Computed values

bond scission of adsorbed MoO(CH$_{3}$)Cl$_{2}$ that gives Mo(CH$_{3}$)Cl$_{2}$* and O* on molybdenum (110); optB88-vdW//rev-vdW-DF2 (remark: the same calculation in rev-vdW-DF2 missed its lab check; a bond is so stretched that an adsorbate may be little more than its pieces; an earlier saddle may be higher; further bonds break past the saddle); activation barrier from the adsorbed reactant: 0.13 eV
dissociation of adsorbed cyclo[C(CH$_{2}$CH$_{3}$)CH(O)CHCHCHCH] into cyclo[C(CH$_{2}$CH$_{2}$)CH(O)CHCHCHCH]* and H* on Ru(10$\bar{1}$1); r2SCAN+rVV10//rev-vdW-DF2 (remark: the same calculation in rev-vdW-DF2 missed its lab check); activation barrier from the adsorbed reactant: 0.60 eV
bond scission of adsorbed CH$_{3}$CH$_{2}$CHC that gives CH$_{3}$CHCHC* and H* on rhodium (211); RPBE//rev-vdW-DF2; activation barrier from the adsorbed reactant: 0.28 eV